With harmonic transition-state theory on rev-vdW-DF2, we obtain for CH3OH(a) → CH2OH(a) + H(a) on the Ir(111) surface with a preadsorbed chlorine density of 7.8 atoms/nm² (simulation cell of 1.03 nm² in the surface plane) (remark: this method missed its lab check on clean surfaces' barriers; the barrier may be too high, as the path starts above the reactants' lowest state; the layer rearranges into a higher form than its reference, and a lower one may exist; the search may have missed a lower arrangement of the layer) a log10 of the reaction probability per collision from the gas (300 °C, if the layer doesn't block it) of -7.8.
Calculations on the reaction Cl(g) → Cl(surface) on initially bare Au(111), after adsorbing 10.3 Cl per nm² (0.87 nm² cell) with r2SCAN+rVV10 (remark: this method missed its lab check; a rebuilt layer, which a real surface needn't reach) yield a mean reaction energy (from zero up to this coverage) of -2.31 eV.
With DD-r2SCAN, we obtain for Si on the N site complexed with Si-site B in β-Si3N4 (space group P63/m) (3-coordinate N site, mean N–Si bond length 1.73 Å, spin-only moments 1 μB (charge -1) and 0 μB (charge -2), charge -2 in a higher-lying local minimum) (remark: one charge is never the lowest (negative U); the same atoms are lower as another defect; such barriers missed their lab check, and real ones can be far lower) a classical capture barrier from the configuration-coordinate curves (electron capture at charge -1) of 0.10 eV and a Marcus capture barrier (electron capture at charge -1) of 0.10 eV.
Calculations on the reaction MoBr4* → MoBr3* + Br* on Si-terminated Mo3Si(110) precovered with 14.8 H per nm² (1.35 nm² cell) with harmonic transition-state theory on rev-vdW-DF2 (remark: this method missed its lab check on clean surfaces' barriers; the layer rearranges into a higher form than its reference, and a lower one may exist; may be too fast, as any rise to the separated fragments isn't counted) yield a log10 of the reaction probability per collision from the gas (300 °C, if the layer doesn't block it) of 0.0.
With binary-encounter-Bethe (BEB) theory on G0W0 levels//ωB97X-D3(BJ), we obtain for gaseous InOBr (name: bromooxoindium) (remark: not checked against measurements) an electron-impact ionization rate coefficient (Maxwellian electrons, kT = 2 eV) of 3.2e-16 m³/s, an electron-impact ionization rate coefficient (Maxwellian electrons, kT = 3 eV) of 2.5e-15 m³/s, an electron-impact ionization rate coefficient (Maxwellian electrons, kT = 5 eV) of 1.5e-14 m³/s and an electron-impact ionization rate coefficient (Maxwellian electrons, kT = 10 eV) of 7.5e-14 m³/s.
With rev-vdW-DF2, we obtain for HfSSe stacked AbC AcB on a HfSe2 layer, its Se side down and S side up (Se-Hf-S) (bottom-up stacking notation, uppercase anions, strained into a commensurate 1×1 cell) (remark: not checked against measurements) a calculated band gap of 0.3 eV.
Calculations on Al-site Mg complexed with Al-site Hf in sapphire (Al2O3) (lowest-energy structure taken separately for each charge) with DD-r2SCAN (remark: the supercell may bias an open shell's anisotropy; not checked against measurements) yield a lowest principal value of the elastic dipole (positive if it expands the crystal) (charge +1, Fermi level at the valence band top) of 24.3 eV, a middle principal value of the elastic dipole (positive if it expands the crystal) (charge +1, Fermi level at the valence band top) of 25.4 eV and a highest principal value of the elastic dipole (positive if it expands the crystal) (charge +1, Fermi level at the valence band top) of 29.7 eV.
Calculations on dissociation of adsorbed HI into adsorbed H and I on Si-terminated NiSi2(111) precovered with 6.9 I per nm² (simulation cell of 1.15 nm² in the surface plane) with optB88-vdW//rev-vdW-DF2 (remark: the same calculation in rev-vdW-DF2 missed its lab check on clean surfaces' barriers) yield a reverse activation barrier from the separately adsorbed products of 1.35 eV.
Calculations on the exchange reaction Si(CH2CH3)(CH3)3(g) + Zn(C2H5)2(g) → Si(CH2CH3)2(CH3)2(g) + Zn(C2H5)(CH3)(g) with PW6B95-D3(BJ)//ωB97X-D3(BJ) (remark: not checked against measurements) yield an activation enthalpy at 298 K (from separated reactants, singlet path) of 194.9 kJ/mol.
With ωB97X-D3(BJ), we obtain for gaseous Ir(CH3C(O)CHC(CH2)O)(acac)2 (acac: acetylacetonate) a dipole moment of 0.29 D.
With DD-PBE0, we obtain for Zr_Hf at the (101) twin boundary in monoclinic HfO2 (q = 0, boundary area per solute 0.82 nm²) (remark: not checked against measurements) a segregation energy from a substitutional site in bulk HfO2 (negative if bound) (most stable site) of -0.04 eV.
With binary-encounter-Bethe (BEB) theory on Hartree-Fock orbitals with an ωB97M-V threshold, we obtain for gaseous BMe2(CH2SiMe3) (name: dimethyl(trimethylsilylmethyl)borane) (remark: this method missed its lab check) a peak total electron-impact ionization cross section of 22.2 Å².
Calculations on one F atom replacing one O atom in amorphous In-Ga-Zn oxide (In:Ga:Zn atomic ratio 1:1:2) (site average) with r²SCAN (remark: a learned potential made the glass; not checked against measurements) yield a Fermi level, counted upwards from the conduction band minimum, at which the ion takes two electrons and parts into a neutral O vacancy and a distant ion (charge +1) of 0.49 eV.
Calculations on Ga at the [1-100](11-21) STGB in hcp Ru (tilt axis [1-100], boundary plane (11-21)) (Ru-site substitution at the loosest site, GB area per solute 0.84 nm²) with r²SCAN (remark: this method missed its lab check) yield a segregation energy from a substitutional site in bulk Ru (negative if bound) of -0.58 eV.
Calculations on the gas-phase dissociation YH(NMe2)2 → Y(NMe2)2 + H with ωB97M-V//ωB97X-D3(BJ) (remark: not checked against measurements) yield a bond dissociation energy at 0 K of 3.16 eV.
With transition-state theory on r2SCAN+rVV10, we obtain for the reaction Zn-O + NH3 → Zn-NH2 + H-O of one molecule with one Zn-O bond in ZnSnO3 glass (for one 1.92 Å Zn–O bond chosen for a low-energy transition state, attacked Zn bonded to 4 O, leaving O bonded to 2 Zn and 1 Sn at 123° and 125° to that bond) (remark: not checked against measurements; a learned potential made the glass; other bonds change too; may be several orders of magnitude too high; the search is unsure in glasses with a metal; includes the molecule's move from another atom, where it may react more easily; rough, as the saddle's unstable mode wasn't resolved; the attacked bond doesn't fully break; no tunnelling or back reaction) a log10 of the rate constant in s⁻¹ (once the molecule is beside the bond, 25 °C) of 1.5.
With r2SCAN+rVV10, we obtain for the added Al atom (originally bonded to 5 F) carrying 3 tfac (the surface has 3 F fewer; tfac = trifluoroacetylacetonate) on AlF3/α-AlF3(01-12) with one AlF3 unit added (lateral cell area of 1.92 nm²) (remark: a state may be metastable) a Bader charge of the Al atom of 2.64 e, a total Bader charge of the ligands of -2.57 e, an outward displacement of the Al atom of 0.69 Å, a length of the Al atom's shortest bond to the surface of 1.82 Å and a number of the Al atom's remaining bonds to the surface of 2.
With PBE0-D3(BJ)/SMD//B3LYP-D4, we obtain for the reaction GeH2(OH)-GeH3 + NH2O⁻ (Ge-Ge cleavage, aqueous, Ge cluster model) (1 M etchant, 3 more waters treated explicitly, associative channel) (remark: this method missed its lab check; ωB97M-V's barriers for Ge and SiGe are far above those from measured etch rates) a Gibbs energy barrier at 25 °C (largest rise from the reactants or any minimum reached first) of 76.6 kJ/mol and a log10 of the Eyring rate per bond in s⁻¹ (25 °C, 1 mol/L of etchant) of -0.6.
With RPBE on r2SCAN geometries, we obtain for diffusion of interstitial Ge in TaN (space group P-62m) (remark: not checked against measurements) a migration barrier (along [001]) of 3.66 eV, a upper bound on the migration barrier (in all three dimensions) of 3.90 eV, an energy of the true interstitial above the lowest form, where it takes a host atom's site of 2.41 eV and a migration barrier as a true interstitial, never resting on a host atom's site of 1.49 eV.
Calculations on the band of the antisymmetric deformation of CH3 bonded to Si (2 modes per cell) at the reacting site after the step SiH3CH3(g) → SiH3* + CH3* (at the two atoms of one dimer (bare Si and bare Ge)) on Si(001)-2×1 with adsorbed H on all spectator sites (lateral cell size 2.4 nm²) with GGA-PBEsol (remark: the product may have lower forms) yield a harmonic wavenumber (intensity-weighted mean) of 1371 cm-1.
With LAK ΔSCF on r2SCAN geometries, we obtain for a Ga atom (neighbours O at 1.89, 1.91, 1.94 and 1.99 Å; H at 1.67 Å; nearest metal Ga at 2.88 Å; 1.67 Å from the defect) at interstitial H (charge -1; as H on metal; nearest metals Ga at 1.7 Å, Zn at 1.7 Å, Zn at 2.7 Å, Ga at 3.3 Å and Ga at 3.3 Å) in InGaZnO4 in the amorphous phase (remark: not checked against measurements; a learned potential made the glass; usually not the lowest form at this charge; includes a lasting rearrangement of the glass; without the cell's charged background, about 0.2 eV higher per unit of positive charge) a core-level Ga 2p binding-energy shift (relative to its element's mean in the defect-free film) of -0.03 eV.
With r2SCAN+rVV10, we obtain for the reaction Si-CH3 + CH3OH → Si-OCH3 + CH4 of one molecule with one Si-CH3 bond in porous OSG (SiCOH) with CH3/Si = 2/3 (Si27C18O45H54 cell) (scission of a representative 1.84 Å bond, with 3 O and 1 C around the attacked silicon and 3 H and 1 Si around the leaving carbon, whose other bonds lie 111°, 111° and 111° from it) (remark: this method missed its lab check on reaction energies; the glass is a bond-switching model) a reaction energy (from the free gas and the empty glass, with the by-product removed to the gas, negative if favourable) of -1.22 eV.
With ωB97M-V/SMD//B3LYP-D4 with 12 explicit outer waters, we obtain for [Zr(C4H4O4)(OH)2(H2O)2]⁰(aq) (octahedral, singlet, ligand bound by 2 carboxyl O; ligand, in any protonation state: succinate) a total intrinsic atomic orbital charge on the outer waters of 0.03 e.
Calculations on the gas-phase oxidative addition RhCl(PF3) + H2S → RhH(SH)Cl(PF3) with CCSD(T)//ωB97X-D3(BJ) (remark: the same calculation in ωB97M-V missed its lab check on activation energies; its basis overbinds saddles with such heavy atoms, so the barrier is probably too low) yield an activation enthalpy at 298 K (from separated reactants, triplet path) of 8.1 kJ/mol.
With r2SCAN ΔSCF, we obtain for Li on Al's site next to O on N's site in wurtzite AlN (space group P63mc) (charge -1, atom: O with 3 Al at 1.85 to 1.86 Å and 1 Li at 2.18 Å, part of the defect) (remark: such values missed their lab check) a core-level O 1s binding-energy shift (relative to O on N's site at charge +1) of -1.74 eV, an initial-state part of the O 1s shift (relative to O on N's site at charge +1) of -1.95 eV and a final-state (screening) part of the O 1s shift (relative to O on N's site at charge +1) of 0.21 eV.
Calculations on an In atom (bonded to 5 O and 1 H; to 5 O without the defect; 2.02 Å from the defect) at interstitial H (charge -1; as H on metal; nearest metals Zn at 1.6 Å, In at 2.0 Å, Zn at 2.4 Å, Zn at 2.7 Å and Zn at 3.1 Å) in amorphous indium-zinc oxide (1:1 In:Zn) with HSE06 on r2SCAN geometries (remark: such values missed their lab check, which had only other elements; a learned potential made the glass; usually not the lowest form at this charge; includes a lasting rearrangement of the glass) yield a quadrupole coupling C_Q of ¹¹⁵In of 255 MHz.
Calculations on the band of the twist of CH2 bonded to two C (mixed with the twist of CH2 bonded to C and Si; one mode per cell) at the reacting site before the step O-H* + O-Si(nPr)Cl2* → (O)2Si(nPr)Cl* + HCl (earlier: Si(nPr)Cl3 binds at O-H and loses Cl as HCl) on amorphous SiO2 with 4.1 OH per nm² (1.5 nm² cell) with GGA-PBEsol (remark: such values missed their lab check in r2SCAN+rVV10; one small patch, and a learned potential made the glass) yield a harmonic wavenumber of 1271 cm-1.
With HSE06 on r2SCAN geometries, we obtain for an O atom (bonded to 1 In and 2 Ga; 2.83 Å from the defect) at interstitial H (charge +1; as a hydroxyl; nearest metals Ga at 2.4 Å, In at 2.6 Å, In at 2.7 Å, In at 2.9 Å and Ga at 3.1 Å) in amorphous indium-gallium oxide (1:2 In:Ga) (remark: such values missed their lab check; a learned potential made the glass; the sign means little, as η is near 1) a quadrupole coupling C_Q of ¹⁷O of -4.74 MHz.
With RPBE on r2SCAN geometries, we obtain for Al-site K in AlTi2C (space group P63/mmc) (remark: not checked against measurements) a solution energy (against bulk K and bulk Al) of 4.38 eV.
Calculations on Ni on Hf's site in HfSiO4 (space group I41/amd) (charge -1, spin 3/2, about Cs symmetry, nucleus: Ni with 6 O at 1.99 to 2.13 Å, part of the defect and with the most spin) with HSE06 (remark: not checked against measurements) yield a quadrupole coupling eQVzz/h of ⁶¹Ni of -64.5 MHz and a field-gradient asymmetry η of 0.39.
With ωB97M-V/SMD//B3LYP-D4, we obtain for the breaking of the Si-N bond of the SiN_x model cluster Si(NHSiH3)2(NH2)-NH2 by the HF/H3O⁺ pair in water (3 extra explicit H2O, [preassociated etchant] = 1 M, associative mechanism) (remark: this method missed its lab check; rough, as its top isn't a saddle; ωB97M-V's Si-N barriers are far below those from measured etch rates) a gas-phase electronic part of the Gibbs energy barrier at 25 °C of 10.8 kJ/mol, a continuum solvation part of the Gibbs energy barrier at 25 °C of 46.3 kJ/mol, a zero-point part of the Gibbs energy barrier at 25 °C of -15.2 kJ/mol, a thermal enthalpy part of the Gibbs energy barrier at 25 °C of 4.1 kJ/mol and an entropic (-TΔS) part of the Gibbs energy barrier at 25 °C of -11.6 kJ/mol.
With r2SCAN with HSE06 band edges, we obtain for the Ru interstitial in orthorhombic ZrPbO3 (under the most favourable growth conditions for the dopant, Δμ_Ru = 0 eV relative to the elemental phase) (remark: a lower state may be missing; not checked against measurements) a formation energy with Fermi level at valence band top (charge -2) of 9.41 eV, a formation energy with Fermi level at valence band top (charge -4) of 16.79 eV and a formation energy with Fermi level in mid gap of 2.43 eV.